First-principles data

formula & space group & case & functional & remark & axial hyperfine parameter b of ⁹¹Zr (defined by A∥ = a + 2b) [MHz] \\
\hline
monoclinic zirconium oxide & - & Al–Ta defect pair (Al_Zr–Ta_Zr), charge +1, spin 1/2, about C1 symmetry, nucleus: Zr with 7 O at 2.04 to 2.36 Å, 2.36 Å from the atom with the most spin & PBEsol on HSE06 geometries & a lower, rearranged state exists; the isotropic part lacks core polarization & 0.44 \\
ordered Hf0.5Zr0.5O2 & Pc & Al–C defect pair (Al_Hf–C_O), polar orthorhombic phase, Hf and Zr in alternate (001) planes, charge 0, spin 1/2, on the O site with 2 Hf and 1 Zr at a mean 2.11 Å, about C1 symmetry, nucleus: Zr with 7 O at 2.03 to 2.78 Å and 1 C at 2.31 Å, 2.31 Å from the atom with the most spin & DD-PBE0 on HSE06 geometries & the isotropic part lacks core polarization & -0.72 \\